Simulation summary

compound	symmetry	theory	result
tetragonal CaCu9Cd2	P4/mbm, #127	r²SCAN	reflectance at a wavelength of 450 nm 62 %; reflectance at a wavelength of 550 nm 65 %; reflectance at a wavelength of 633 nm 77 %; reflectance at a wavelength of 650 nm 79 %
orthorhombic PbGa2Se2S2	Cccm, #66	r2SCAN shifted to the HSE06 gap+SOC	refractive index na at 589 nm 3.05; refractive index nb at 589 nm 3.20; refractive index n in the crystallographic c direction at λ = 589 nm 3.05
orthorhombic ScNiRhPd	Pmmm, #47	r²SCAN	magnetic moment per atom 0.3 μB/atom
K2CeSc2Se6	C2/m	r2SCAN+rVV10	conduction-band density-of-states effective mass 35 m0; Nc at 300 K 5.1e+21 per cm³; energy distance from the lowest conduction band to the next 0.16 eV; hole effective mass 1.1 m0; density of states effective mass of holes 2.2 m0; effective DOS Nv (T = 300 K) 8e+19 per cm³